DFT results

[optB88-vdW] BaCaZnIn in F-43m, no. 216, neutral hydrogen interstitial, 32-atom cell: N(E) within ~0.4 eV of EF = 0.699 states/eV per atom
[LAK] NbWRu2O8 in Pmmm, no. 47: N(E) within ~0.4 eV of EF = 0.542 states/eV per atom
[DFT-r2SCAN] Co2ZrSi2 in I4/mmm, no. 139, strontium-on-zirconium substitution, 1 in 5: N(E) within ~0.4 eV of EF = 0.496 states/eV per atom
[DFT-r2SCAN] Cu3Pd3In2SnSb in Pm: N(E) within ~0.4 eV of EF = 0.289 states/eV per atom, formation energy referenced to the Pmm2 phases of Cu6In2SnSb and Pd6In2SnSb = -54.73 meV per atom
[DFT-PBEsol] Rh3Ni2CuAl6 in C2/m, no. 12, ruthenium-on-rhodium substitution (site 1 of 2), 1 in 9: N(E) within ~0.4 eV of EF = 0.442 states/eV per atom
[AM05] Mo2C in Pbcn, Cl substituting for C, 1 in 8: N(E) within ~0.4 eV of EF = 0.608 states/eV per atom
[DFT-PBEsol] HfRh6Sn in P4/mmm, no. 123, lead-on-tin substitution, 1 in 4: N(E) within ~0.4 eV of EF = 0.941 states/eV per atom
[DFT-PBEsol] Sc2RhPd in P4/mmm, no. 123: N(E) within ~0.4 eV of EF = 0.616 states/eV per atom
[DFT (LDA)] W3P in C2, As substituting for P, 1 in 8: N(E) within ~0.4 eV of EF = 0.613 states/eV per atom
[SOGGA] Mn3Ga in Pm-3m, no. 221: N(E) within ~0.4 eV of EF = 1.360 states/eV per atom, degree of spin polarisation around EF = 43.85 %, maximum spin magnetic moment on a single atom = 1.441 Bohr magnetons, magnetocrystalline anisotropy K per atom (K > 0 for an easy axis) = 0.000 meV per atom, magnetocrystalline anisotropy energy per unit volume (positive values favor an easy axis) = 0.000 MJ/m³, orbital magnetic moment μL of the most magnetic species = 0.007 Bohr magnetons; vs expt.: Mn3Ga (D0_22, I4/mmm): ordered moment = 3.29 μB (for Mn, 2b site, total magnitude, tilted 21 deg from c-axis, neutron diffraction), magnetic anisotropy constant = 1 MJ/m³ (298 K)
[DFT-r2SCAN] Fe8Pt6CoPd in P-1, no. 2 (remark: doubtful: the cells may differ in a second way, such as a distortion that only some of them made, so their differences needn't come from the stated change): N(E) within ~0.4 eV of EF = 0.515 states/eV per atom, degree of spin polarisation around EF = -55.29 %, formation energy referenced to the C2/m phases of Fe4Pt3Co and Fe4Pt3Pd = -1.325 meV per atom
[DFT-HSE06] TaW4Si10 in I4/mmm, no. 139, rhenium-on-tungsten substitution (site 1 of 2), 25% Re: N(E) within ~0.4 eV of EF = 0.165 states/eV per atom
[DFT-r2SCAN] Cu4TeSe5 in Pmmn, Sb substituting for Se (next to 4 Cu), 1 in 20: N(E) within ~0.4 eV of EF = 0.553 states/eV per atom
[DFT-PBEsol] WAlO4 in Cmmm, no. 65, tellurium-on-tungsten substitution, 1 in 4: N(E) within ~0.4 eV of EF = 0.196 states/eV per atom
[MS-B86bl] Ba2CuGeSi2 in Fmmm, no. 69: N(E) within ~0.4 eV of EF = 0.319 states/eV per atom
[DFT-r2SCAN] W4MoO12 in I4/mmm: N(E) within ~0.4 eV of EF = 0.327 states/eV per atom, degree of spin polarisation around EF = 5.91 %, maximum spin magnetic moment on a single atom = 1.337 Bohr magnetons